First-principles data

| Crystal | Case | Functional | Zero-point energy [eV] |
|---|---|---|---|
| gaseous SnMe3⁺ | singlet, cation of: trimethyltin | ωB97X-D3(BJ) | 2.946 |
| gaseous Mn2(CO)10⁻ | doublet, anion of: dimanganese decacarbonyl | ωB97X-D3(BJ) | 2.331 |
| gaseous Zr(NH2)3(NMe2) | name: triamido(dimethylamido)zirconium | ωB97X-D3(BJ) | 4.215 |
| gaseous ZnH(OiPr) | name: hydrido(isopropoxo)zinc | ωB97X-D3(BJ) | 2.851 |